DFT results

Compound & Case & Method & Remark & Result \\
\hline
amorphous Ta$_{2}$O$_{5}$ surface with an OH density of 4.7 nm⁻² & tricarbonyl(trimethylenemethane)ruthenium adsorbed on a full inhibitor layer of acetylacetone (enol) (bound by Hacac + OH* → C5H7O2* + H2O; 3.1 per nm²), less one molecule per cell,, 1.27 nm² of surface per supercell & transition-state theory on r2SCAN+rVV10 & not checked against measurements; one patch of a glass that a learned potential made; the slab has a lower form; with estimated vibrations & Arrhenius activation energy of molecular desorption (250 °C) 0.76 eV; log10 of the prefactor of molecular desorption in s⁻¹ (250 °C) 17.6; log10 of the rate constant of molecular desorption in s⁻¹ (150 °C) 8.5; log10 of the rate constant of molecular desorption in s⁻¹ (250 °C) 10.3; log10 of the rate constant of molecular desorption in s⁻¹ (350 °C) 11.4 \\
bare Cu(111) & MoCl5 adsorbed on a full inhibitor layer of butylphosphonic acid (bound by BuPO3H2 → PC4H10O3* + ½ H2; 5.4 per nm²), 1.48 nm² cell & transition-state theory on rev-vdW-DF2//r2SCAN+rVV10 & not checked against measurements; the adsorbed precursor is ionized, so this holds only at about one per cell; with estimated vibrations & Arrhenius activation energy of molecular desorption (400 °C) 0.61 eV; log10 of the rate constant of molecular desorption in s⁻¹ (250 °C) 11.0; log10 of the rate constant of molecular desorption in s⁻¹ (400 °C) 12.3; log10 of the rate constant of molecular desorption in s⁻¹ (550 °C) 13.1 \\
amorphous MoO$_{3}$ with an OH density of 4.1 nm⁻², as a model of native Mo oxide & tricarbonyl(trimethylenemethane)ruthenium adsorbed on a full inhibitor layer of (dimethylamino)trimethylsilane (bound by SiMe3(NMe2) + H* → SiC3H9* + C2H7N; 2.7 per nm²), less one molecule per cell,, 1.46 nm² of surface per supercell & transition-state theory on rev-vdW-DF2//r2SCAN+rVV10 & not checked against measurements; a structure isn't fully relaxed; one patch of a glass that a learned potential made; with estimated vibrations & Arrhenius activation energy of molecular desorption (250 °C) 0.64 eV; log10 of the rate constant of molecular desorption in s⁻¹ (150 °C) 10.0; log10 of the rate constant of molecular desorption in s⁻¹ (250 °C) 11.4; log10 of the rate constant of molecular desorption in s⁻¹ (350 °C) 12.4 \\
Si(100)-2×1:H, with a single H on every dimer atom & HfCl4 adsorbed, 1.18 nm² of surface per supercell & transition-state theory on optB88-vdW//r2SCAN+rVV10 & not checked against measurements & Arrhenius activation energy of molecular desorption (250 °C) 0.47 eV; log10 of the rate constant of molecular desorption in s⁻¹ (150 °C) 10.7; log10 of the rate constant of molecular desorption in s⁻¹ (250 °C) 11.8; log10 of the rate constant of molecular desorption in s⁻¹ (350 °C) 12.5; log10 of the rate constant of molecular desorption in s⁻¹ (450 °C) 12.9 \\
Ru (0001), bare & tetrakis(tert-butoxo)hafnium adsorbed on a full inhibitor layer of bis(dimethylamino)dimethylsilane (bound by SiMe2(NMe2)2 → SiC6H17N2* + ½ H2; 1.9 per nm²), 1.57 nm² of surface per supercell & transition-state theory on optB88-vdW//r2SCAN+rVV10 & not checked against measurements; with estimated vibrations & Arrhenius activation energy of molecular desorption (250 °C) 1.09 eV; log10 of the rate constant of molecular desorption in s⁻¹ (150 °C) 7.9; log10 of the rate constant of molecular desorption in s⁻¹ (250 °C) 10.4; log10 of the rate constant of molecular desorption in s⁻¹ (350 °C) 12.0 \\
amorphous Al$_{2}$O$_{3}$ surface with an OH density of 7.2 nm⁻² & WF6 adsorbed on a full inhibitor layer of aniline (bound by aniline + OH* → C6H6N* + H2O; 4.5 per nm²), less one molecule per cell,, 1.11 nm² of surface per supercell & transition-state theory on optB88-vdW//r2SCAN+rVV10 & not checked against measurements; one patch of a glass that a learned potential made; the slab has a lower form; with estimated vibrations & Arrhenius activation energy of molecular desorption (400 °C) 0.71 eV; log10 of the rate constant of molecular desorption in s⁻¹ (250 °C) 10.9; log10 of the rate constant of molecular desorption in s⁻¹ (400 °C) 12.4 \\
amorphous Si2N2O with 1.7 NH2, 3.4 OH and 3.4 NH per nm² & SiH4 adsorbed, 1.18 nm² cell & transition-state theory on rev-vdW-DF2//r2SCAN+rVV10 & not checked against measurements; one patch of a glass that a learned potential made; the slab has a lower form & Arrhenius activation energy of molecular desorption (250 °C) 0.13 eV; log10 of the rate constant of molecular desorption in s⁻¹ (150 °C) 12.7; log10 of the rate constant of molecular desorption in s⁻¹ (250 °C) 13.0 \\
β-Si3N4(0001) with 6.0 OH and 6.0 NH per nm² & ethanol adsorbed, 1.50 nm² cell & transition-state theory on optB88-vdW//r2SCAN+rVV10 & not checked against measurements; the slab has a lower form & Arrhenius activation energy of molecular desorption (250 °C) 0.72 eV; log10 of the rate constant of molecular desorption in s⁻¹ (150 °C) 8.1; log10 of the rate constant of molecular desorption in s⁻¹ (250 °C) 9.7; log10 of the rate constant of molecular desorption in s⁻¹ (350 °C) 10.9; log10 of the rate constant of molecular desorption in s⁻¹ (450 °C) 11.6 \\
W (110), bare & tricarbonyl(cycloheptatriene)molybdenum adsorbed on a full inhibitor layer of 3-hexyne (bound by hexyne → C6H9* + ½ H2; 3.4 per nm²), 1.48 nm² of surface per supercell & transition-state theory on optB88-vdW//r2SCAN+rVV10 & not checked against measurements; with estimated vibrations & Arrhenius activation energy of molecular desorption (250 °C) 0.63 eV; log10 of the rate constant of molecular desorption in s⁻¹ (150 °C) 10.4; log10 of the rate constant of molecular desorption in s⁻¹ (250 °C) 11.9; log10 of the rate constant of molecular desorption in s⁻¹ (350 °C) 12.8 \\
hydroxylated m-ZrO$_{2}$($\bar{1}$11) with 4.5 bridging OH/nm² & H2O adsorbed on a full inhibitor layer of butanethiol (bound by BuSH + OH* → C4H9S* + H2O; 3.0 per nm²), 1.33 nm² of surface per supercell & transition-state theory on rev-vdW-DF2//r2SCAN+rVV10 & r2SCAN+rVV10 missed its lab check on layers' densities and losses & Arrhenius activation energy of molecular desorption (250 °C) 0.69 eV; log10 of the rate constant of molecular desorption in s⁻¹ (150 °C) 8.1; log10 of the rate constant of molecular desorption in s⁻¹ (250 °C) 9.7; log10 of the rate constant of molecular desorption in s⁻¹ (350 °C) 10.7; log10 of the rate constant of molecular desorption in s⁻¹ (450 °C) 11.5 \\
amorphous SiO$_{2}$ surface with an OH density of 4.1 nm⁻² & WCl5 adsorbed on a full inhibitor layer of (dimethylamino)trimethylsilane (bound by SiMe3(NMe2) + H* → SiC3H9* + C2H7N; 2.8 per nm²), less one molecule per cell,, 1.45 nm² of surface per supercell & transition-state theory on optB88-vdW//r2SCAN+rVV10 & not checked against measurements; one patch of a glass that a learned potential made; the slab has a lower form; with estimated vibrations & Arrhenius activation energy of molecular desorption (400 °C) 0.87 eV; log10 of the rate constant of molecular desorption in s⁻¹ (250 °C) 8.9; log10 of the rate constant of molecular desorption in s⁻¹ (400 °C) 10.8; log10 of the rate constant of molecular desorption in s⁻¹ (550 °C) 12.0 \\
clean C54-TiSi$_{2}$(001) surface & 3-hexyne adsorbed, 1.57 nm² of surface per supercell & transition-state theory on r2SCAN+rVV10 & not checked against measurements; the adsorbed molecule has a nearly broken bond; the slab has a lower form & Arrhenius activation energy of molecular desorption (250 °C) 3.00 eV; log10 of the prefactor of molecular desorption in s⁻¹ (250 °C) 20.0; log10 of the rate constant of molecular desorption in s⁻¹ (150 °C) -15.8; log10 of the rate constant of molecular desorption in s⁻¹ (250 °C) -8.9; log10 of the rate constant of molecular desorption in s⁻¹ (350 °C) -4.3; log10 of the rate constant of molecular desorption in s⁻¹ (450 °C) -1.0 \\
amorphous WO3 with 4.1 OH per nm² (a model of tungsten's native oxide) & bis(2,4-dimethylpentadienyl)ruthenium adsorbed, 1.46 nm² cell & transition-state theory on rev-vdW-DF2//r2SCAN+rVV10 & not checked against measurements; one patch of a glass that a learned potential made & Arrhenius activation energy of molecular desorption (250 °C) 0.88 eV; log10 of the rate constant of molecular desorption in s⁻¹ (150 °C) 7.4; log10 of the rate constant of molecular desorption in s⁻¹ (250 °C) 9.4; log10 of the rate constant of molecular desorption in s⁻¹ (350 °C) 10.7; log10 of the rate constant of molecular desorption in s⁻¹ (450 °C) 11.7 \\
hydroxylated monoclinic HfO2(-111), with 2.3 terminal OH and 2.3 bridging OH per nm² & (dimethylamino)trimethylsilane adsorbed, 1.31 nm² cell & transition-state theory on ωB97M-V//r2SCAN+rVV10 & not checked against measurements & Arrhenius activation energy of molecular desorption (250 °C) 1.19 eV; log10 of the rate constant of molecular desorption in s⁻¹ (150 °C) 5.7; log10 of the rate constant of molecular desorption in s⁻¹ (250 °C) 8.5; log10 of the rate constant of molecular desorption in s⁻¹ (350 °C) 10.3; log10 of the rate constant of molecular desorption in s⁻¹ (450 °C) 11.6 \\
clean TiN(100) & MoOCl4 adsorbed on a full inhibitor layer of butanal (bound by butanal → C4H7O* + ½ H2; 5.6 per nm²), less one molecule per cell,, 1.78 nm² of surface per supercell & transition-state theory on optB88-vdW//r2SCAN+rVV10 & not checked against measurements; its electronic state is in doubt; the adsorbed precursor is ionized, so this holds only at about one per cell; with estimated vibrations & Arrhenius activation energy of molecular desorption (400 °C) 1.52 eV; log10 of the rate constant of molecular desorption in s⁻¹ (250 °C) 1.9; log10 of the rate constant of molecular desorption in s⁻¹ (400 °C) 5.2; log10 of the rate constant of molecular desorption in s⁻¹ (550 °C) 7.2 \\
bare Mo(110) & HfCl4 adsorbed on a full inhibitor layer of pyridine (bound by pyridine → C5H4N* + ½ H2; 4.6 per nm²), less one molecule per cell,, 1.54 nm² cell & transition-state theory on r2SCAN+rVV10 & not checked against measurements; the inhibitors move aside, over an unknown barrier; with estimated vibrations & Arrhenius activation energy of molecular desorption (250 °C) 1.38 eV; log10 of the prefactor of molecular desorption in s⁻¹ (250 °C) 17.1; log10 of the rate constant of molecular desorption in s⁻¹ (150 °C) 0.6; log10 of the rate constant of molecular desorption in s⁻¹ (250 °C) 3.8; log10 of the rate constant of molecular desorption in s⁻¹ (350 °C) 5.9 \\
amorphous InGaZnO$_{4}$ surface with an OH density of 6.9 nm⁻² & bis(ethylcyclopentadienyl)ruthenium adsorbed on a full inhibitor layer of (dimethylamino)trimethylsilane (bound by SiMe3(NMe2) + H* → SiC3H9* + C2H7N; 3.4 per nm²), 1.16 nm² of surface per supercell & transition-state theory on optB88-vdW//r2SCAN+rVV10 & not checked against measurements; crowded by its periodic images; one patch of a glass that a learned potential made; the slab has a lower form; with estimated vibrations & Arrhenius activation energy of molecular desorption (250 °C) 0.86 eV; log10 of the rate constant of molecular desorption in s⁻¹ (150 °C) 8.0; log10 of the rate constant of molecular desorption in s⁻¹ (250 °C) 10.0; log10 of the rate constant of molecular desorption in s⁻¹ (350 °C) 11.3 \\
Co (0001), bare & H2 adsorbed, 0.84 nm² of surface per supercell & transition-state theory on optB88-vdW//r2SCAN+rVV10 & not checked against measurements & Arrhenius activation energy of molecular desorption (250 °C) 0.15 eV; log10 of the rate constant of molecular desorption in s⁻¹ (150 °C) 12.4; log10 of the rate constant of molecular desorption in s⁻¹ (250 °C) 12.7; log10 of the rate constant of molecular desorption in s⁻¹ (350 °C) 12.9; log10 of the rate constant of molecular desorption in s⁻¹ (450 °C) 13.1 \\
Ru(0001) surface covered by disordered RuO$_{2}$ with 3.8 OH/nm² (Ru native-oxide model) & tetrakis(dimethylamido)hafnium adsorbed on a full inhibitor layer of (dimethylamino)trimethylsilane (bound by SiMe3(NMe2) + H* → SiC3H9* + C2H7N; 2.5 per nm²), less one molecule per cell,, 1.57 nm² of surface per supercell & transition-state theory on rev-vdW-DF2//r2SCAN+rVV10 & not checked against measurements; its electronic state is in doubt; one patch of a glass that a learned potential made; with estimated vibrations & Arrhenius activation energy of molecular desorption (250 °C) 0.73 eV; log10 of the rate constant of molecular desorption in s⁻¹ (150 °C) 10.4; log10 of the rate constant of molecular desorption in s⁻¹ (250 °C) 12.1 \\
Pt (111), bare & MoO2Cl2 adsorbed, 1.07 nm² of surface per supercell & transition-state theory on optB88-vdW//r2SCAN+rVV10 & not checked against measurements; its electronic state is in doubt; the adsorbed molecule has a nearly broken bond & Arrhenius activation energy of molecular desorption (250 °C) 1.10 eV; log10 of the rate constant of molecular desorption in s⁻¹ (150 °C) 4.5; log10 of the rate constant of molecular desorption in s⁻¹ (250 °C) 7.0; log10 of the rate constant of molecular desorption in s⁻¹ (350 °C) 8.7; log10 of the rate constant of molecular desorption in s⁻¹ (450 °C) 9.9 \\